Simulation summary

Task: estimate the r2SCAN result for ZrBeSi [P63/mmc].
Answer: volume per atom 14.5 Å³ per atom